Calculations on an N atom (in H6NSi2; bonded to 2 Si, and to Si of the surface) of reacted trisilylamine (split into H6NSi2 (on Si) and SiH3 (on O)) on dehydrated amorphous SiO₂ with strained, exposed Si sites and 1.4 free OH/nm² (areal coverage of 0.69 per square nanometer) with r2SCAN ΔSCF on r2SCAN+rVV10 geometries (remark: not checked against measurements; one small patch, and a learned potential made the glass; the surface is metastable, as it has a lower form; other products may be lower) yield a ΔBE(N 1s) vs. gas-phase SiH₃(NSi₂H₆) (reference N bonded to 3 Si) of -0.29 eV, a N 1s initial-state shift vs. N bound to 3 Si in SiH₃(NSi₂H₆)(g) of 0.43 eV and a N 1s final-state shift (screening part only) vs. N bonded to 3 Si in SiH₃(NSi₂H₆)(g) of -0.72 eV.